Simulation summary

## TiV2O4 (Cmmm)
r2SCAN+U results
V/N: 11.1 A^3/atom

## Li8PbO6 (R-3), (0001) surface
r2SCAN results
VBM depth below vacuum: 4.35 eV

## rhombohedral BiAlO3 (R3c)
r2SCAN results
density: 8.47 g/cc
energy above the lowest-energy combination of other phases: 53 meV per atom
cohesive energy (E_coh): 5.14 eV/atom
expt.: density = 8.201 g/cm³ (perovskite, from unit-cell volume)

## AlGaMgTe4 (I-4), temperature: 300
Boltzmann equation in PET-MAD, on a structure that the potential relaxed and DFT didn't results
wave-like tunneling fraction of κ_L at 300 K from the Boltzmann transport equation with a machine learning potential: 0.64 %
four-phonon scattering rate normalized to the total rate for heat-carrying phonons at 300 K (BTE with MLP force constants): 8.4 %
phonon MFP at 50% of cumulative κ_L at 300 K from the Boltzmann transport equation with an MLIP: 96.8 nm
300 K lattice thermal conductivity (LTC) along a from the Peierls–Boltzmann equation using a machine-learned potential: 4.64 W/m-K
b-axis lattice thermal conductivity at 300 K (machine-learned interatomic potential, phonon BTE): 4.64 W/m-K
lattice thermal conductivity along [001] at 300 K obtained by solving the BTE with MLIP force constants: 6.51 W/m-K

## Na2HgI4 (I-42m)
r2SCAN+rVV10 results
magnetic moment: 0.00 Bohr magnetons per atom

## O4SnTi (P-421m)
HSE06 results
theoretical electronic band gap: 3.53 eV

## CaS4Sc2 (Pnma)
r2SCAN+rVV10 results
bulk modulus B: 79 GPa

## BI2Th2 (R-3m)
r2SCAN+rVV10 results
magnetic moment: 0.00 Bohr magnetons per atom

## 9R-barium manganite (R-3m)
r2SCAN results
elastic shear modulus: 69 GPa
elastic modulus: 173 GPa

## zinc-blende GaAs (F-43m)
r2SCAN+rVV10, averaged at 300 K results
avg. m_h*: 0.35 mₑ
expt.: hole mass = 0.45 m_e (zincblende)

## CsS2Sb (P21/c)
r2SCAN+rVV10 results
frequency of the lowest Γ-point optical mode: 34 1/cm
top of the phonon spectrum at Γ with the LO–TO correction applied: 374 1/cm
mean polar phonon frequency: 56 1/cm

## Hf3NZr (Pm)
r2SCAN results
bulk modulus B: 137 GPa

## N3NaTi2 (P-3m1)
r2SCAN results
V/N: 10.6 A^3/atom

## InNi4Sb (P-6m2), spin-orbit: if heavy
the Boltzmann equation for a metal (r2SCAN, scaled by Ziman's formula, with PBEsol's spin-orbit correction) results
phonon-limited resistivity at 77 K from the Ziman formula (r2SCAN, including any spin-orbit correction): 4.81 μΩ-cm

## RuSb (Pnma)
r2SCAN+rVV10 results
bulk modulus B: 165 GPa

## NaCl·H2O (Pmma)
rev-vdW-DF2 results
V/N: 14.2 A^3/atom

## AsMgPSn (Cc), temperature: 300
Boltzmann equation in r2SCAN results
orientation-averaged phonon thermal conductivity at 300 K from r²SCAN Boltzmann transport calculations: 13.96 W/m-K
lowest directional κ_L at 300 K (r2SCAN): 12.3 W/m-K
κ_ph anisotropy ratio (max/min, 300 K, r2SCAN-BTE): 1.31
mean relative spectral width of the phonon modes at 300 K from Boltzmann transport theory at the r²SCAN level: 0.83 %
fraction of the phonon thermal conductivity carried by interband tunneling at 300 K (r2SCAN BTE): 0.51 %

## AgBiPd2 (Fm-3m)
r2SCAN results
remark: with spin-orbit coupling
energy above the lowest-energy combination of other phases: 35 meV per atom

## DyCd2 (P6/mmm)
PBEsol results
lowest principal resistivity ρ_min at 300 K (phonon scattering only): 16.85 μΩ-cm
ratio of the resistivity along the least conductive direction to that along the most conductive: 1.60
ρ_ph(77 K) from Ziman's resistivity formula: 4.96 μΩ-cm
temperature coefficient of the phonon-limited resistivity at 300 K: 0.341 % per K
Drude relaxation time at 300 K: 7.7 fs
ħω_p (PBEsol): 5.31 eV

## Bi2FeLu6 (P-62m)
r2SCAN+rVV10, for the best-conducting or the mean polarisation results
remark: above a zero of ε1 at 0.25 eV that is too damped to count
first plasmon energy E_p (best-conducting or mean polarisation): 14.45 eV

## AlV4W3 (Im-3m), substrate: MgO(001)
r2SCAN results
misfit strain for the best simple lattice match to MgO(001): 2.9 %
strain ε of the best symmetry-retaining coincidence lattice with MgO(001): 2.9 %
misfit strain for the best simple symmetry-preserving match to MgO(001): 2.9 %
smallest commensurate supercell area on MgO(001) with strain ≤ 2%: 141 Å²

## SiTiY (P4/nmm)
r2SCAN, for the best-conducting or the mean polarisation results
remark: above a zero of ε1 at 0.64 eV that is too damped to count
first plasmon energy E_p (best-conducting or mean polarisation): 15.23 eV

## rock-salt TiC (Fm-3m)
isotropic Eliashberg theory in r2SCAN results
r2SCAN superconducting transition temperature from isotropic Eliashberg theory including any spin-orbit correction: 0.0 K

## Bi2S2Se (Pnma)
r2SCAN results
theoretical Kane energy at the minimum direct band gap: 0.08 eV